| Compound | Space group | Method | Result |
|---|---|---|---|
| Mn2SiO4 | Pnma | r2SCAN+U | mean Bader charge (Mn) 1.56 e; mean Bader charge (Si) 3.29 e; mean Bader charge (O) -1.60 e |
| FrK2Yb(PO4)2 | P-3m1 | r2SCAN | field gradient Vzz (Fr) -0.52 ×10²¹ V/m²; field gradient's asymmetry (Fr) 0.00; field gradient Vzz (K) 0.139 ×10²¹ V/m²; field gradient's asymmetry (K) 0.00; quadrupole coupling size (K) 0.203 MHz; highest NQR line (K) 0.101 MHz |
| YCrUO6 | P-31c | r2SCAN+U | electrons per atom (filled shells, U 5f) 2.4; band centre from the valence band top (filled shells, U 5f) -2.51 eV; electrons per atom (filled shells, O 2p) 4.7; band centre from the valence band top (filled shells, O 2p) -2.96 eV |
| YbYSe3 | Cmcm | r2SCAN+rVV10 | states at Fermi level with spin-orbit coupling 0.49 per eV per atom |
| Pd5InSb | P4/mmm | r2SCAN | states at Fermi level with spin-orbit coupling 0.17 per eV per atom |
| BaPdSn2 | R-3m | r2SCAN | states at Fermi level with spin-orbit coupling 0.36 per eV per atom |
| Ba4TiIr3O12 | R-3m | r2SCAN | states at the Fermi level per eV per atom of its element (Ba 5d) 0.034; states at the Fermi level per eV per atom of its element (Ti 3d) 0.017; states at the Fermi level per eV per atom of its element (Ir 5d) 1.06; states at the Fermi level per eV per atom of its element (O 2p) 0.27 |
| CdNpF6 | R-3 | r2SCAN | nearest neighbours (Np–F) 2.17 Å; nearest neighbours (Cd–F) 2.22 Å |
| Cm6HfO12 | R-3 | r2SCAN | site moments (Cm) 6.13 μB |
| MgIn2HfO6 | R3 | r2SCAN | hole mass (in the ab plane) 4.4 m_e; hole mass (along c) 5.7 m_e |
| Ti3MnCo2 | P4/mmm | r2SCAN | site moments (Mn) 0.14 μB; site moments (Co) 1.25 μB |
| Mg14FeAlO16 | Pmmm | r2SCAN+U | electron density of states mass 0.37 m_e; effective density of conduction states at 300 K 5.7e+18 per cm³; distance to the next conduction band of its spin 2.33 eV; hole mass 6.0 m_e; hole density of states mass 8.5 m_e; effective density of valence states at 300 K 6.2e+20 per cm³ |
| BaNi2(PO4)2 | R-3 | r2SCAN+U | quadrupole coupling size (Ni) 0.865 MHz; highest NQR line (Ni) 0.433 MHz; field gradient Vzz (P) -2.71 ×10²¹ V/m²; field gradient's asymmetry (P) 0.00 |
| Y5GeSe4 | I4/m | r2SCAN | wavelength (dip in reflectance) 690 nm; reflectance (dip in reflectance) 10 % |
| Ba2YTi3O8 | P4/mmm | r2SCAN+U | field gradient Vzz (Ba) 4.96 ×10²¹ V/m²; field gradient's asymmetry (Ba) 0.00; quadrupole coupling size (Ba) 28.3 MHz; highest NQR line (Ba) 14.2 MHz; field gradient Vzz (Y) 3.10 ×10²¹ V/m²; field gradient's asymmetry (Y) 0.00 |
| Ba3WN4 | Pnma | r2SCAN shifted to the HSE06 gap | refractive index at 589 nm (along a) 2.51; refractive index at 589 nm (along b) 2.51; refractive index at 589 nm (along c) 2.53 |
| Fe2Rh3Si | Cmmm | r2SCAN | mean Bader charge (Fe) 0.68 e; mean Bader charge (Rh) -0.73 e; mean Bader charge (Si) 0.84 e |
| Sc2TeS | P63/mmc | r2SCAN | resistivity times mean free path along worst axis 80.2 ×10⁻¹⁶ Ω m² |
| Cs2SrIrO6 | Fm-3m | HSE06 | calculated band gap 0.00 eV |
| Y2CuSi3 | P6/mmm | r2SCAN | mean interband ε2 from 800 to 2500 nm 18 |
| AgInZrBr6 | P-31c | r2SCAN+rVV10 | mean Bader charge (Ag) 0.55 e; mean Bader charge (In) 0.79 e; mean Bader charge (Zr) 2.26 e; mean Bader charge (Br) -0.60 e |
| BaMgBiSb | I4/mmm | r2SCAN+rVV10 | calculated band gap 0.00 eV |
| Ca2Ag5F12 | P-1 | r2SCAN | mean Bader charge (Ag) 1.05 e; mean Bader charge (Ca) 1.69 e; mean Bader charge (F) -0.72 e |
| C7H14N4O3 | P-1 | r2SCAN+rVV10 | calculated least direct gap 3.49 eV |
| YZrFe6B4 | Pmmm | r2SCAN | plasma frequency 4.19 eV; rms Fermi velocity 3.90 ×10⁵ m/s; resistivity times mean free path 12.8 ×10⁻¹⁶ Ω m²; lowest plasma frequency 3.05 eV; highest plasma frequency 5.83 eV; resistivity times mean free path along best axis 7.97 ×10⁻¹⁶ Ω m² |
| CsYUSe5 | Cmcm | r2SCAN+rVV10 | electrons per atom (filled shells, Cs 5p) 6.0; band centre from the valence band top (filled shells, Cs 5p) -8.54 eV; electrons per atom (filled shells, Y 4d) 1.8; electrons per atom (filled shells, U 6d) 2.4; electrons per atom (filled shells, U 5f) 2.9; band centre from the valence band top (filled shells, U 5f) -0.71 eV |
| HfGa3 | I4/mmm | r2SCAN | energy of formation -0.41 eV per atom |
| Li2In2SiSe6 | Cc | r2SCAN+rVV10 shifted to the HSE06 gap | refractive index at 589 nm (along b) 2.53; refractive index at 589 nm (at 3° from a) 2.58; refractive index at 589 nm (nearly perpendicular to the ab plane) 2.61 |
| Y3RhSn3Ge2 | P-62m | r2SCAN | electrons per atom (filled shells, Sn 5p) 2.6; band centre from the Fermi level (filled shells, Sn 5p) -3.67 eV; electrons per atom (filled shells, Ge 4s) 1.4; band centre from the Fermi level (filled shells, Ge 4s) -8.79 eV; electrons per atom (filled shells, Ge 4p) 3.0; band centre from the Fermi level (filled shells, Ge 4p) -3.10 eV |
| FePt2 | Immm | r2SCAN | permittivity at 633 nm (ε1) -5.8; permittivity at 633 nm (ε2) 33 |
| Rb2IrBrCl5 | I4mm | r2SCAN+rVV10 | mean Bader basin volume (Rb) 26.2 Å³; mean Bader basin volume (Ir) 14.3 Å³; mean Bader basin volume (Br) 31.6 Å³; mean Bader basin volume (Cl) 28.3 Å³ |
| Rb12PaO7 | R-3 | r2SCAN+rVV10 | nearest neighbours (Pa–O) 2.22 Å; nearest neighbours (Rb–O) 2.66 Å |